Computed values

Calculations on V2CrAlO8 (C2/m) with derived from displacements and Berry phases for the dielectric response (r2SCAN+U) yield a lowest polar vibration of 271 cm⁻¹.
With r²SCAN, we obtain for Sr2BiScO6 (P21/c) a volume of 13.8 Å³ per atom.
Calculations on Pb2Se11 (P2_1) with DEVSIM on a coarser mesh, from AMSET on HSE06's bands yield an on-current of the ring's n-type transistor of 621 μA/μm and an on-current of the ring's p-type transistor of 743 μA/μm.
Calculations on Mg2LiK3Ge2O8 (Pca2_1) (temperature: 300) with Boltzmann equation in PET-MAD, on a structure that the potential relaxed and DFT didn't yield a share of the lattice thermal conductivity that is tunnelling between modes at 300 K by the Boltzmann equation in a learned potential of 46.00 %, a share of the heat-carrying phonons' scattering that is by four-phonon collisions at 300 K by the Boltzmann equation in a learned potential of 14.0 %, a free path beyond which half of the heat is carried at 300 K by the Boltzmann equation in a learned potential of 12.1 nm, a lattice thermal conductivity along a at 300 K by the Boltzmann equation in a learned potential of 1.24 W/(m K), a lattice thermal conductivity along b at 300 K by the Boltzmann equation in a learned potential of 1.19 W/(m K) and a lattice thermal conductivity along c at 300 K by the Boltzmann equation in a learned potential of 1.75 W/(m K).
With r²SCAN, we obtain for LiMgTi2TaC2O3 (R3m) a magnetic moment of 0.00 μB per atom.
With r2SCAN+U, we obtain for GaMoO3 (P63/mmc) a largest atomic moment of 1.83 μB, a magnetisation of 0.00 T and a lead of parallel spins over the best other order of -26 meV per magnetic atom.
Calculations on MgKH3 (Cmcm) with HSE06 yield a computed band gap of 4.02 eV.
With r²SCAN, we obtain for Mg2SnO4 (Pbam) a shear modulus of 90 GPa and a Young's modulus of 225 GPa.